Formula & Symmetry & System & Method & Remark & Result \\
\hline
W5Ag2 & C2/m & (110) surface, 13.1 Å film & HSE & - & calculated energy band gap 0.00 eV \\
(1 0 0)-oriented tetragonal WSi2C3 surface & I-4m2, No. 119 & 4.7 Å film & r²SCAN & - & VBM depth below vacuum 5.15 eV \\
(0 1 0)-oriented monoclinic La3PtCu surface & C2/m, No. 12 & 4.0 Å film & r²SCAN & - & average nearest-neighbor distance 2.742 Å; film thickness t from the outermost nuclear positions 3.003 Å; minimum atomic pair distance r_min 2.511 Å \\
hexagonal Ti6PtTe2 & P-62m, No. 189 & - & GGA-PBEsol & - & min. optical phonon freq. at Γ (imag. as negative) 88.38 1/cm \\
(1 1 0)-oriented cubic MgTiAuAg surface & F-43m, No. 216 & 9.1 Å film & HSE & - & density of states N(E) averaged over approximately E_F ± 0.2 eV 0.468 states/eV per atom \\
monoclinic ScHf5N6 & C2/m, No. 12 & V_{N}[0] (site 2 of 2), 36-atom cell, from the pure elements & HSE & doubtful: it includes the strain energy of another functional's geometry & energy of formation 3.44 eV \\
(1 0 0)-oriented tetragonal Cr2As surface & P4/nmm, No. 129 & 5.2 Å film & PBEsol+SOC & doubtful & work function φ 4.23 eV \\
Sn2SiGe & P63mc & - & SCAN & doubtful: it includes the strain energy of another functional's geometry & alloy formation enthalpy from the P63/mmc parent compounds SnGe and SnSi 7.492 meV atom⁻¹ \\
monoclinic Mg2Cd2ZnS5 & Cm, No. 8 & - & r²SCAN & doubtful & reciprocal of the direction-averaged inverse hole effective mass 0.571 m0 \\
CuI & - & neutral I vacancy in a sheet, 36-atom cell & HSE & - & VBM depth below vacuum 5.79 eV \\
TiAuZn2 & F-43m & (110) surface, 11.0 Å film & rev-vdW-DF2 & - & density of states N(E) averaged over approximately E_F ± 0.2 eV 0.486 states/eV per atom \\
(1 0 0)-oriented monoclinic Cd3Hg2S3Se2 surface & C2, No. 5 & 14.1 Å film & GGA-PBEsol & - & VBM depth below vacuum 5.85 eV \\